First-principles data

Crystal; Symmetry; Case; Functional; Remark; Formation energy E_f [eV]
Sn2Si4C5Ge; P2, #3; neutral Ge on the Sn site (GeSn), 24-site supercell, all Δμ = 0 relative to the elemental phases; MACE-MPA-0 (machine-learned potential); -; -0.60
Pb3Hf2SnO9; P3m1; neutral Hf vacancy (site 2 of 2), 30-atom cell, from the pure elements; SCAN+rVV10; doubtful: it includes the strain energy of another functional's geometry; 16.95
TiMnGaC; P-6m2; neutral Ti vacancy, 32-atom cell, from the pure elements; DFT-r2SCAN; -; 3.60
Ge4SSeTe2; R3m, #160; neutral Ge on the Se site (GeSe), 32-site supercell, all Δμ = 0 relative to the elemental phases; DFT-PBEsol; doubtful; 1.33